Computed values

Ti4Co7Al6 (space group Im-3m, #229); DFT-PBEsol; theoretical density 5.778 g/cc; average nearest-neighbor distance 2.440 Å; lattice parameter a 7.607 Å; average distance from the Al site to its 5 nearest neighbors 2.392 Å
Rb8SnGeS8 (space group F-43m, #216), +0.5% [001] uniaxial strain; DFT-PBEsol; theoretical density 3.225 g/cc; average nearest-neighbor distance 2.754 Å; shortest Sn–neighbor distance in the first coordination shell 2.406 Å; first-shell Sn bond distance (max.) 2.406 Å; average lateral strain -0.108 %
ZrTe2 (space group P-3m1); PBE+D3(BJ); theoretical density 6.756 g/cc; average nearest-neighbor distance 2.887 Å; lattice parameter a 3.877 Å; unit cell dimension c 6.541 Å; average distance from the Zr site to its 6 nearest neighbors 2.887 Å [lab value: density 6.38 g/cm³, a = 3.95 Å (CdI2 type)]
lanthanum zinc titanate (space group P4/mmm, #123); DFT-PBEsol; theoretical density 6.727 g/cc; average nearest-neighbor distance 2.073 Å; lattice parameter a 3.895 Å; unit cell dimension c 7.926 Å; average distance from the Ti site to its 6 nearest neighbors 1.932 Å
Sc2GaAlS5O (space group Cm); DFT-PBEsol; theoretical density 3.315 g/cc; average nearest-neighbor distance 2.244 Å; lattice parameter a 14.77 Å; b-axis lattice constant 3.502 Å; unit cell dimension c 7.306 Å; lattice angle β of the conventional cell 105.8 °
HfSiN2O (space group Cm); DFT-PBE; theoretical density 5.736 g/cc; average nearest-neighbor distance 1.783 Å; lattice parameter a 5.536 Å; b-axis lattice constant 9.875 Å; unit cell dimension c 5.386 Å; lattice angle β of the conventional cell 99.73 °
Pb2SbAuTe5 (space group P3m1, #156); rev-vdW-DF2; theoretical density 8.158 g/cc; average nearest-neighbor distance 3.065 Å; lattice parameter a 4.358 Å; unit cell dimension c 16.97 Å; average distance from the Pb site to its 6 nearest neighbors 3.224 Å
rutile MgF2 (space group P42/mnm), started as Pnnm; DFT-PBE; theoretical density 3.035 g/cc; average nearest-neighbor distance 2.016 Å; lattice parameter a 4.696 Å; unit cell dimension c 3.091 Å; smallest separation between any magnesium atom and another atom 2.016 Å [lab value: density 3.148 g/cm³ (sellaite, artificial material), a = 4.64, c = 3.06 Å (rutile)]
HfWO5 (space group I4mm, #107); DFT-PBE; theoretical density 5.359 g/cc; average nearest-neighbor distance 1.879 Å; lattice parameter a 5.322 Å; unit cell dimension c 9.676 Å; average distance from the Hf site to its 5 nearest neighbors 2.017 Å
H3AlSe3 (space group P212121, #19); DFT-PBE; theoretical density 3.653 g/cc; average nearest-neighbor distance 1.663 Å; lattice parameter a 6.979 Å; b-axis lattice constant 6.982 Å; unit cell dimension c 9.959 Å; mean first-shell distance ⟨R⟩ for the Se site 1.510 Å
Sr2SbF (space group P4/mmm); DFT-PBEsol; theoretical density 4.596 g/cc; average nearest-neighbor distance 2.760 Å; lattice parameter a 5.118 Å; unit cell dimension c 4.358 Å; average distance from the Sr site to its 2 nearest neighbors 2.559 Å
KYHf2O6 (space group Amm2, #38); DFT-PBE; theoretical density 6.883 g/cc; average nearest-neighbor distance 2.144 Å; lattice parameter a 8.249 Å; b-axis lattice constant 5.751 Å; unit cell dimension c 5.910 Å; mean first-shell distance ⟨R⟩ for the Y site 2.228 Å
VWSe2Te2 (space group P3m1, #156); PBE+D3(BJ); theoretical density 8.294 g/cc; average nearest-neighbor distance 2.573 Å; lattice parameter a 3.396 Å; unit cell dimension c 12.98 Å; average distance from the V site to its 6 nearest neighbors 2.580 Å
VNb2N3 (space group P-62m, #189); DFT-PBE; theoretical density 7.673 g/cc; average nearest-neighbor distance 2.140 Å; lattice parameter a 5.063 Å; unit cell dimension c 5.434 Å; average distance from the V site to its 6 nearest neighbors 2.125 Å
AlBP2 (space group Pmn21, #31); DFT-PBEsol; theoretical density 2.667 g/cc; average nearest-neighbor distance 2.066 Å
ordered Pt2Ge0.5Si0.5 (space group P-6m2, #187); DFT-PBEsol; theoretical density 16.32 g/cc; average nearest-neighbor distance 2.529 Å; lattice parameter a 4.137 Å; unit cell dimension c 6.048 Å; mean first-shell distance ⟨R⟩ for the Pt site 2.806 Å
cubic indium mononitride, -0.8% (001) biaxial strain; DFT-PBEsol; theoretical density 6.967 g/cc; average nearest-neighbor distance 2.153 Å; shortest N–neighbor distance in the first coordination shell 2.153 Å; first-shell N bond distance (max.) 2.153 Å; strain component in the direction normal to (001) 1.077 % [lab value: unstrained InN (cubic, F-43m): density 6.97 g/cm³ (X-ray)]
InB7N8 (space group Pmm2, #25); PBE+D3(BJ); theoretical density 3.046 g/cc; average nearest-neighbor distance 1.502 Å; lattice parameter a 2.619 Å; b-axis lattice constant 13.32 Å; unit cell dimension c 4.728 Å; average distance from the In site to its 3 nearest neighbors 1.785 Å
TaNb2N3 (space group Cmcm, #63), Cmcm ordering, 56% unlike pairs; DFT-PBE; theoretical density 10.55 g/cc; average nearest-neighbor distance 2.210 Å; lattice parameter a 2.977 Å; b-axis lattice constant 15.48 Å; unit cell dimension c 5.584 Å
WZrSe2Te2 (space group P3m1, #156); rev-vdW-DF2; theoretical density 7.562 g/cc; average nearest-neighbor distance 2.708 Å; lattice parameter a 3.593 Å; unit cell dimension c 27.04 Å; average distance from the Zr site to its 6 nearest neighbors 2.739 Å
HfTi2MoO8 (space group Cmmm, #65); DFT-PBEsol; theoretical density 6.236 g/cc; average nearest-neighbor distance 1.979 Å; lattice parameter a 6.599 Å; b-axis lattice constant 6.649 Å; unit cell dimension c 6.047 Å; average distance from the Mo site to its 6 nearest neighbors 1.992 Å
Ba3Ti2NbO9 (space group Cmmm); DFT-PBEsol; theoretical density 6.363 g/cc; average nearest-neighbor distance 2.160 Å; lattice parameter a 5.678 Å; b-axis lattice constant 17.03 Å; unit cell dimension c 4.018 Å; average distance from the Nb site to its 6 nearest neighbors 2.004 Å
Cu2PdSn (space group F-43m, #216); DFT-PBEsol; theoretical density 10.02 g/cc; average nearest-neighbor distance 2.666 Å; lattice parameter a 6.158 Å; average distance from the Pd site to its 8 nearest neighbors 2.666 Å
RbYCr2O6 (space group P4/mmm, #123), (110)-layered antiferromagnetic order; DFT-PBE; theoretical density 5.545 g/cc; average nearest-neighbor distance 2.051 Å